Calculated properties

formula	case	method	remark	result
N-decorated Σ3(110) twist GB in bcc-Mo	interstitial solute, N/A = 1.19 nm⁻²	LAK + Landauer transport	the same calculation in r2SCAN missed its lab check on pure metals' clean boundaries; may not be converged	excess specific resistance relative to the clean boundary 0.075 fΩ m²; specific resistance 0.867 fΩ m²; 1 − T̄ (T̄ = mean electron transmission probability) 49.1 %; ballistic Landauer conductance per unit area 0.5661 ×10¹⁵ S/m²
Ni at the Σ11 (113)[1-10] symmetric tilt grain boundary in fcc Cu	substitutional at Cu site, 1.18 solute atoms/nm²	r2SCAN + Landauer transport	this method missed its lab check on pure metals' clean boundaries; the solute hardly binds there; the solute's site lies off the boundary plane; may not be converged	excess specific resistance relative to the clean boundary 0.016 fΩ m²; specific resistance 0.0811 fΩ m²; 1 − T̄ (T̄ = mean electron transmission probability) 8.42 %; ballistic Landauer conductance per unit area 1.038 ×10¹⁵ S/m²
RuAl (CsCl-type) Σ7(321)[-111] STGB with Cl substituted for Ru	number of solute atoms per unit GB area = 1.0 nm⁻²	PBEsol + Landauer transport	the same calculation in r2SCAN missed its lab check on pure metals' clean boundaries; may not be converged	excess specific resistance relative to the clean boundary 0.14 fΩ m²; specific resistance 1.21 fΩ m²; 1 − T̄ (T̄ = mean electron transmission probability) 62.3 %; ballistic Landauer conductance per unit area 0.5153 ×10¹⁵ S/m²
Ta at the Σ11 (113)[1-10] symmetric tilt grain boundary in fcc Ir	substitutional at Ir site, 1.17 solute atoms/nm²	r2SCAN + Landauer transport	this method missed its lab check on pure metals' clean boundaries; may not be converged	excess specific resistance relative to the clean boundary 0.074 fΩ m²; specific resistance 0.359 fΩ m²; 1 − T̄ (T̄ = mean electron transmission probability) 42.2 %; ballistic Landauer conductance per unit area 1.177 ×10¹⁵ S/m²
H at the symmetric tilt GB in hcp Ru with boundary plane (11-21) and tilt axis [1-100]	interstitial solute, N/A = 4.77 nm⁻²	PBEsol + Landauer transport	the same calculation in r2SCAN missed its lab check on pure metals' clean boundaries; the solute hardly binds there; the solute's site lies off the boundary plane	excess specific resistance relative to the clean boundary 0.047 fΩ m²; specific resistance 0.444 fΩ m²; 1 − T̄ (T̄ = mean electron transmission probability) 41.0 %; ballistic Landauer conductance per unit area 0.9224 ×10¹⁵ S/m²
Cu-doped Σ5 (210)[001] symmetric tilt grain boundary in fcc Rh	substitutional at Rh site, 3.1 solute atoms/nm²	PBEsol + Landauer transport	the same calculation in r2SCAN missed its lab check on pure metals' clean boundaries; may not be converged	excess specific resistance relative to the clean boundary 0.132 fΩ m²; specific resistance 0.450 fΩ m²; 1 − T̄ (T̄ = mean electron transmission probability) 51.3 %; ballistic Landauer conductance per unit area 1.141 ×10¹⁵ S/m²
P-for-Ti substitution at the (113) twin boundary of C54-TiSi2	solute loading 2.79 atoms nm⁻², a the shortest axis, c the longest	r2SCAN + Landauer transport	this method missed its lab check on pure metals' clean boundaries; may not be converged	excess specific resistance relative to the clean boundary 0.73 fΩ m²; specific resistance 2.40 fΩ m²; 1 − T̄ (T̄ = mean electron transmission probability) 59.0 %; ballistic Landauer conductance per unit area 0.2460 ×10¹⁵ S/m²
interstitial C at the Σ3 (112)[1-10] symmetric tilt grain boundary in CsCl-type NiAl	2.49 solute atoms per nm²	PBEsol + Landauer transport	the same calculation in r2SCAN missed its lab check on pure metals' clean boundaries	excess specific resistance relative to the clean boundary 0.222 fΩ m²; specific resistance 0.502 fΩ m²; 1 − T̄ (T̄ = mean electron transmission probability) 34.6 %; ballistic Landauer conductance per unit area 0.6878 ×10¹⁵ S/m²
S substituting for Cu at the (211) twin boundary in θ-CuAl2	number of solute atoms per unit GB area = 2.71 nm⁻²	LAK + Landauer transport	the same calculation in r2SCAN missed its lab check on pure metals' clean boundaries; may include another fault beside the boundary; the solute changed the boundary's structure; may not be converged	excess specific resistance relative to the clean boundary 0.369 fΩ m²; specific resistance 1.32 fΩ m²; 1 − T̄ (T̄ = mean electron transmission probability) 55.1 %; ballistic Landauer conductance per unit area 0.4186 ×10¹⁵ S/m²
interstitial oxygen impurity at the (110) twin plane of NiSi (MnP prototype)	number of solute atoms per unit GB area = 1.47 nm⁻²	LAK + Landauer transport	the same calculation in r2SCAN missed its lab check on pure metals' clean boundaries; may not be converged	excess specific resistance relative to the clean boundary 0.55 fΩ m²; specific resistance 1.73 fΩ m²; 1 − T̄ (T̄ = mean electron transmission probability) 51.0 %; ballistic Landauer conductance per unit area 0.2939 ×10¹⁵ S/m²
Al-site Ir at a CsCl-type IrAl asymmetrical GB (Σ75, (3 -4 0)/(2 -11 10), 52.2°)	minimum-energy configuration among those tested, 1.49 antisite atoms/nm²	PBEsol + spin-orbit coupling + Landauer transport	the same calculation in r2SCAN missed its lab check on pure metals' clean boundaries; includes any change in the boundary's own structure; a lower structure may exist; may not be converged	excess specific resistance relative to the clean boundary -0.84 fΩ m²
B at the Σ3 (111) symmetric tilt boundary about [1-10] in bcc W	interstitial solute, N/A = 5.75 nm⁻²	PBEsol + spin-orbit coupling + Landauer transport	the same calculation in r2SCAN missed its lab check on pure metals' clean boundaries; may not be converged	excess specific resistance relative to the clean boundary 0.37 fΩ m²; specific resistance 1.81 fΩ m²; 1 − T̄ (T̄ = mean electron transmission probability) 59.0 %; ballistic Landauer conductance per unit area 0.3253 ×10¹⁵ S/m²